DFT results

Calculations on Al(N(CH₃)₂)F₂ on the Al-terminated Ni₂Al₃(10-11) surface with optB88-vdW//rev-vdW-DF2 (remark: the same calculation in rev-vdW-DF2 missed its lab check on binding energies) yield a harmonic free energy of adsorption at 10 Pa (200 °C) of -1.58 eV, a harmonic free energy of adsorption at 10 Pa (300 °C) of -1.29 eV and a harmonic free energy of adsorption at 10 Pa (400 °C) of -1.00 eV.

With optB88-vdW//rev-vdW-DF2, we obtain for Al(dmap)I2 adsorbed on Al/Cu-terminated η2-CuAl(001) (axes b < c < a) (dmap: 1-dimethylamino-2-propoxide) (remark: the same calculation in rev-vdW-DF2 missed its lab check on binding energies; some starts fell apart, so it may be short-lived) a harmonic free energy of adsorption at 10 Pa (200 °C) of -1.04 eV, a harmonic free energy of adsorption at 10 Pa (300 °C) of -0.73 eV and a harmonic free energy of adsorption at 10 Pa (400 °C) of -0.43 eV.